Calculations on a Zn atom (bonded to 4 O at 1.92 to 2.02 Å) in amorphous multicomponent oxide with In, Ga and Zn cations in a mole ratio of 10:1:1 (quenched sample no. 6, free of defects) with LAK on r2SCAN geometries (remark: such values missed their lab check; a learned potential made the glass) yield a quadrupole coupling C_Q of ⁶⁷Zn of -17.9 MHz.
With LAK on r2SCAN geometries, we obtain for a Zn atom (bonded to 4 O; to 5 O without the defect; 2.69 Å from the defect) at interstitial H (charge -1; as a hydroxyl; nearest metals Ga at 2.5 Å, Zn at 2.7 Å, Ga at 2.8 Å, Zn at 2.9 Å and In at 2.9 Å) in amorphous multicomponent oxide with In, Ga and Zn cations in a mole ratio of 1:3:6 (remark: such values missed their lab check; a learned potential made the glass; metals trap two of the electrons, and in HSE06 such forms are almost never as stable as charge +1; includes a lasting rearrangement of the glass) a quadrupole coupling C_Q of ⁶⁷Zn of -26.6 MHz.
Calculations on a Zn atom (bonded to 4 O at 1.89 to 2.06 Å) in Ga-Zn-O in the amorphous phase (Ga:Zn at. ratio 1:2) (quenched sample no. 3, free of defects) with LAK on r2SCAN geometries (remark: such values missed their lab check; a learned potential made the glass) yield a quadrupole coupling C_Q of ⁶⁷Zn of -22.8 MHz.
Calculations on a Zn atom (bonded to 4 O; 3.87 Å from the defect) at interstitial H (charge +1; as a hydroxyl; nearest metals Zn at 2.5 Å, Zn at 2.5 Å, In at 2.6 Å, Zn at 2.9 Å and Zn at 2.9 Å) in amorphous In-Zn oxide (In:Zn = 1:1) with r²SCAN (remark: such values missed their lab check; a learned potential made the glass) yield a quadrupole coupling C_Q of ⁶⁷Zn of 26.2 MHz and a field-gradient asymmetry η of 0.73.
With HSE06 on r2SCAN geometries, we obtain for a Zn atom (bonded to 5 O; 2.86 Å from the defect) at an O vacancy with one H 2.7 Å away (charge -1; as H on metal; the missing O was bonded to 1 In and 2 Zn; the metals nearest to the vacant site are Zn at 1.2 Å, Zn at 1.8 Å, In at 2.3 Å, Ga at 2.9 Å and Ga at 2.9 Å) in amorphous InGaZnO4 (remark: such values missed their lab check; a learned potential made the glass; metals trap two of the electrons, and in HSE06 such forms are almost never as stable as charge +1) a quadrupole coupling C_Q of ⁶⁷Zn of -14.6 MHz.
Calculations on a Zn atom (bonded to 4 O; 3.48 Å from the defect) at interstitial H (charge -1; as H on metal; nearest metals In at 1.8 Å, In at 1.9 Å, Zn at 2.6 Å, In at 3.2 Å and Zn at 3.5 Å) in In-Zn-O in the amorphous phase (In:Zn at. ratio 2:1) with r²SCAN (remark: such values missed their lab check; a learned potential made the glass; usually not the lowest form at this charge) yield a quadrupole coupling C_Q of ⁶⁷Zn of -13.0 MHz and a field-gradient asymmetry η of 0.22.
Calculations on a Zn atom (neighbours O at 1.99, 2.01 and 2.12 Å; H at 1.87 Å; nearest metal Zn at 2.64 Å; 1.87 Å from the defect) at an O vacancy with one H 2.1 Å away (charge -1; as H on metal; the missing O was bonded to 2 In and 2 Zn; the metals nearest to the vacant site are In at 1.4 Å, Zn at 2.2 Å, Zn at 2.6 Å, Zn at 2.7 Å and In at 2.7 Å) in amorphous multicomponent oxide with In, Ga and Zn cations in a mole ratio of 5:1:6 with r²SCAN (remark: such values missed their lab check; a learned potential made the glass; the structure isn't a minimum in HSE06; it may ionize in a larger cell; metals trap two of the electrons, and in HSE06 such forms are almost never as stable as charge +1) yield a quadrupole coupling C_Q of ⁶⁷Zn of -18.0 MHz and a field-gradient asymmetry η of 0.36.
Calculations on a Zn atom (bonded to 4 O; 3.19 Å from the defect) at an O vacancy holding two H (charge 0; as two H on metals; the missing O was bonded to 1 Ga and 3 Zn; nearest metals Ga at 1.8 Å, Zn at 2.0 Å, Zn at 2.7 Å, Zn at 2.8 Å and Zn at 3.1 Å) in Ga-Zn-O in the amorphous phase (Ga:Zn at. ratio 1:5) with HSE06 on r2SCAN geometries (remark: such values missed their lab check; a learned potential made the glass) yield a quadrupole coupling C_Q of ⁶⁷Zn of 16.6 MHz.